Computed values

HSE06 gives a Ti-on-Cr substitution in MgCr3VS8 [#160] (1 out of 6) (remark: doubtful: it includes the strain energy of another functional's geometry) a substitution energy of -2.25 eV.
BEEF-vdW predicts that a Pb-on-In substitution (site 2 of 2) in InGaSb2 [#160] (1 out of 8) has a density of states within about 0.4 eV of the Fermi level of 0.133 states/eV per atom.
r2SCAN predicts that a (100) slab of HfRuSi [#62] (thickness t = 9.5 Å) has a mean distance to the nearest neighbour of 2.517 Å, a distance between the film's outermost nuclei of 9.216 Å and a shortest distance between two atoms of 2.363 Å.
HSE06 gives a (11-20) slab of Zr4CN3 [#164] (thickness t = 8.0 Å) a work function of 3.59 eV.
HSE06 gives a (100) slab of CoNi2Zn [#139] (thickness t = 7.1 Å) (remark: doubtful: it includes the strain energy of another functional's geometry) a surface energy of 1.50 J/m2.
r2SCAN+rVV10 predicts that CrAlSe3 [Cmc21] has a magnetic moment of 0.60 μB/atom.
PBEsol gives a neutral In-site vacancy in In2GaTe3 [#164] (24-site supercell) a density of states within about 0.4 eV of the Fermi level of 0.381 states/eV per atom.
LDA predicts that a (100) slab of CdHgOSe [#29] (thickness t = 16.7 Å) (remark: doubtful: the gap is so narrow that the bands may be crossed or inverted) has a calculated band gap of 0.12 eV.
PET-OMAD-S (machine-learned potential) predicts that ZrAgAl [#107] has a formation energy of -0.30 eV/atom.
HSE12s predicts that a (10-10) slab of La3Ir2PtSn3 [#189] (thickness t = 6.5 Å) has a work function of 2.53 eV.
PET-MAD-S 1.6 (machine-learned potential) predicts that a (101) slab of Cu2P [#129] (thickness t = 12.2 Å) has a surface energy of 0.69 J/m2.
Experimentally, bulk ZnTe (zincblende, F-43m) has a band gap of 2.3 eV. HSE06 predicts that a (11-20) slab of zinc telluride (ZnTe) [#181] (thickness t = 7.1 Å) has a calculated band gap of 1.33 eV.